* Au2CuInSn4 [#10]: MACE-MPA-0 (machine-learned potential) E_f -0.07 eV atom⁻¹
* Sr2RuHfO6 [#123]: MACE-MPA-0 (machine-learned potential) (remark: without LO-TO splitting) highest Γ-point phonon frequency 710 cm⁻¹
* AgAl5Se8 [F-43m], -4.5% biaxial strain in the (001) plane: HSE06@PBE calculated direct band gap 1.964 eV
* NiCoB2 [#11]: PBEsol N(E) within ~0.2 eV of EF 0.494 states/eV per atom
* In4AlGaSe3S3 [Cm]: r2SCAN+D3(BJ) (remark: doubtful) average electron effective mass 0.28 m₀
* CaPd2Ge2 [#139], (001) biaxial strain, ε = +1.5%: PET-OMAD-S (machine-learned potential) strain energy per atom 2.568 meV/atom, mean in-plane stress σ∥ (positive = tensile) 1.400 GPa
* zinc-blende SiGe [F-43m], at 4 GPa: MACE-MPA-0 (machine-learned potential) volume 20.7 Å3/atom
* HfZrCl8 [#3]: HSE06 calculated direct band gap 4.865 eV
* Zr3TiZn8 [R3m], +2.25% uniaxial strain along [0001]: PBEsol volume 15.8 Å3/atom
* GeS, two-dimensional crystal, +0.75% uniaxial strain along the shortest lattice vector: SevenNet-0 (machine-learned potential) (remark: without LO-TO splitting) highest Γ-point phonon frequency 230 cm⁻¹
* W3MoTe8 [#25]: HSE06 calculated band gap 1.09 eV
* ScIn3O6 [#146]: LDA K0 185 GPa
* Ca5Ni2VO10 [#139]: PBE+U maximum local spin moment 1.250 μB
* MgZnO2 [#156], (11-20) biaxial strain, ε = +1%: MACE-MPA-0 (machine-learned potential) strain energy per atom 1.358 meV/atom, mean in-plane stress σ∥ (positive = tensile) 1.785 GPa
* K2HfWF12 [Cmmm]: LDA E_f -3.27 eV atom⁻¹
* LiBiSe2 [#99]: GW (G₀W₀@PBE) calculated band gap 0.57 eV
* Li2MnF6 [#163]: PBEsol E_f -2.68 eV atom⁻¹
* Zr5Al2C3 [#166]: r2SCAN+D3(BJ) (remark: doubtful: it includes the strain energy of another functional's geometry) E_f -0.85 eV atom⁻¹
* TiVW2N2 [#20], (001) biaxial strain, ε = -3%: PBE volume 11.2 Å3/atom
* SrGeCO [R3m]: LAK N(E) within ~0.2 eV of EF 1.165 states/eV per atom, average vF 1.622 10⁵ m/s
* RuNi [#123], uniaxial strain ∥ [100]: +3%: LDA volume 11.7 Å3/atom
* stannite Cu2MnSnSe4 [I-42m], +5.4% shear strain between [001] and [100]: PBEsol N(E) within ~0.2 eV of EF 0.222 states/eV per atom, spin polarization ratio near the Fermi energy 8.10 %, maximum local spin moment 4.004 μB, strain energy per atom 5.463 meV/atom, shearing stress 1.393 GPa
* Ba2MgTe3 [P-6]: PBEsol volume 49.9 Å3/atom
* La2YSc3O9 [#156]: MACE-MPA-0 (machine-learned potential) E_f -3.49 eV atom⁻¹
* WMoRu5Ir [#38]: PET-OMat-S (machine-learned potential) Voigt–Reuss–Hill shear modulus 139.7 GPa, Young's modulus (Voigt–Reuss–Hill average) 358.9 GPa, Poisson's ratio (Voigt–Reuss–Hill average) 0.285, longitudinal wave velocity of the polycrystalline aggregate 5.726 km s⁻¹, polycrystalline shear wave velocity 3.142 km s⁻¹, ΘD (elastic) 429.3 K
* 2H-SiC [P63mc], started as wurtzite: PBEsol (remark: doubtful: it includes the strain energy of another functional's geometry) energy relative to the R3m phase 2.93 meV/atom
* Cs4TiSe4 [P-43m]: LDA lowest optical-branch frequency at the BZ center (negative for an imaginary mode) 25.04 cm⁻¹
* LiMo3S6 [P-3m1], at 3 GPa: PBEsol N(E) within ~0.2 eV of EF 0.532 states/eV per atom
* cubic perovskite YAlO3 [Pm-3m]: MACE-MPA-0+D3(BJ) (machine-learned potential) E_f -3.46 eV atom⁻¹; vs experimental value: YAlO3 (perovskite, Pnma): formation enthalpy = -1813.4 kJ/mol (298 K)
* Co2GeSi [P21], +1.5% uniaxial strain along [100]: CHGNet 0.3.0 (machine-learned potential) volume 11.7 Å3/atom
* wurtzite InSb [#186], (0001) biaxial strain, ε = +1%: AM05 strain energy per atom 1.986 meV/atom, mean in-plane stress σ∥ (positive = tensile) 0.870 GPa
* Zn4TeSe2S [P-42m]: PW91 direction-averaged hole mass mh (harmonic mean) 0.236 m₀, Voigt–Reuss–Hill shear modulus 23.84 GPa, Young's modulus (Voigt–Reuss–Hill average) 62.13 GPa, C11 73.88 GPa, C12 42.21 GPa